{"formula": "ordered MnSi₀.₅Ge₀.₅", "sg": "P2₁, no. 4", "xc": "PBEsol", "unit cell dimension a [Å]": 4.566, "lattice parameter b [Å]": 4.565, "cell parameter along the c axis [Å]": 4.569, "theoretical density [g/cm^3]": 7.344, "average nearest-neighbor distance [Å]": 2.311, "β (conventional cell) [°]": 90.67}
{"formula": "CoNiCu₂Al₆", "sg": "P3m1, no. 156", "xc": "PBEsol", "average DOS within approximately ±0.4 eV of the Fermi level [states/eV per atom]": 0.237}
{"formula": "WMoTe4", "sg": "Cm", "case": "sheet, 4 layers", "xc": "HSE06@PBE", "calculated lowest direct bandgap [eV]": 1.363}
{"formula": "MnP-type nickel monogermanide", "xc": "optB88-vdW", "average DOS within approximately ±0.2 eV of the Fermi level [states/eV per atom]": 0.296}
{"formula": "hafnium germanate", "sg": "I4₁/a, no. 88", "case": "neutral V_O center, 24-atom cell", "xc": "PBE0@PBE", "calculated largest energy gap near the Fermi level [eV]": 4.832, "calculated energy of the lowest unoccupied state relative to the highest occupied state [eV]": 4.832}
{"formula": "PdInSn₂", "sg": "P3̄m1, no. 164", "case": "(112̄0) face, 8.9 Å film", "xc": "PBE", "work function φ [eV]": 4.34}
{"formula": "high-temperature clinoenstatite (magnesium metasilicate)", "sg": "C2/c, no. 15", "case": "(001) face, 7.4 Å film", "xc": "MACE-MPA-0+D3(BJ) (machine-learned potential)", "E_surf [J/m^2]": 1.47}
{"formula": "Sc₂AgGeN₄", "sg": "P6̄m2, no. 187", "xc": "PBEsol", "remark": "doubtful", "average DOS within approximately ±0.4 eV of the Fermi level [states/eV per atom]": 0.222}
{"formula": "TaSi₃C₄", "sg": "P3m1, no. 156", "xc": "WC", "average DOS within approximately ±0.4 eV of the Fermi level [states/eV per atom]": 0.158}
{"formula": "In3Sr", "sg": "P63/mmc", "case": "(0001) surface, 5.0 Å film", "xc": "PBE+D3(BJ)", "remark": "doubtful: it includes the strain energy of another functional's geometry", "E_surf [J/m^2]": 0.70}
{"formula": "In₂AlSb₂As", "sg": "P3m1, no. 156", "xc": "PBEsol", "unit cell dimension a [Å]": 4.431, "cell parameter along the c axis [Å]": 10.81, "theoretical density [g/cm^3]": 5.196, "average nearest-neighbor distance [Å]": 2.639, "shortest interatomic distance [Å]": 2.458}
{"formula": "CdZnSnO₄", "sg": "Pmma, no. 51", "xc": "PBEsol", "V/N [Å³ per atom]": 12.9}
{"formula": "orthorhombic magnesium silicon nitride", "sg": "Pna2₁, no. 33", "case": "(010) face, 16.2 Å film", "xc": "PBE+D3(BJ)", "ionization potential (IP) [eV]": 5.61}
{"formula": "Pt₃SiGe", "sg": "Cmcm, no. 63", "xc": "WC", "average DOS within approximately ±0.4 eV of the Fermi level [states/eV per atom]": 0.370}
{"formula": "ordered Zn₀.₂₅Cd₀.₇₅S₀.₃₇₅Se₀.₆₂₅", "sg": "Cm, no. 8", "xc": "LDA", "V/N [Å³ per atom]": 24.3}
{"formula": "NbWO₄", "sg": "P2₁/c, no. 14", "xc": "PBE", "unit cell dimension a [Å]": 5.027, "lattice parameter b [Å]": 5.066, "cell parameter along the c axis [Å]": 5.056, "theoretical density [g/cm^3]": 8.791, "average nearest-neighbor distance [Å]": 2.035, "β (conventional cell) [°]": 91.19}
{"formula": "Sb2STe2", "case": "sheet", "xc": "HSE06", "calculated VBM–CBM gap [eV]": 1.18}
{"formula": "ordered Ga₀.₄Al₀.₆Sb", "sg": "C2, no. 5", "xc": "RPBE", "remark": "doubtful: it includes the strain energy of another functional's geometry", "ΔEf [eV per atom]": -0.17}
{"formula": "Li₂Zn", "sg": "R3m, no. 160", "case": "(112̄0) face, 10.0 Å film", "xc": "PBEsol", "average DOS within approximately ±0.2 eV of the Fermi level [states/eV per atom]": 0.389}
{"formula": "Cd₈Zn₄SeS₇Te₄", "sg": "P1, no. 1", "xc": "PET-MAD-S 1.6 (machine-learned potential)", "ΔEf [eV per atom]": -0.74}
{"formula": "In₃AsSb₂", "sg": "Imm2, no. 44", "case": "(100) face, 6.9 Å film", "xc": "PBEsol+D3", "E_vac − E_CBM [eV]": 4.27}
{"formula": "BiInSe₃", "case": "isolated sheet, under -0.8% of biaxial strain in its plane", "xc": "LDA", "calculated largest energy gap near the Fermi level [eV]": 1.100, "calculated energy of the lowest unoccupied state relative to the highest occupied state [eV]": 1.100}
{"formula": "Zn₃SSeTe", "sg": "Cm, no. 8", "case": "(010) face, 6.1 Å film", "xc": "PBE", "average nearest-neighbor distance [Å]": 2.390, "extent of the slab's atomic coordinates along the surface normal [Å]": 4.684, "shortest interatomic distance [Å]": 2.286}
{"formula": "In₃PAsSb", "sg": "Cm, no. 8", "case": "(010) face, 4.4 Å film", "xc": "optB86b-vdW", "remark": "doubtful: it includes the strain energy of another functional's geometry", "E_surf [J/m^2]": 0.51}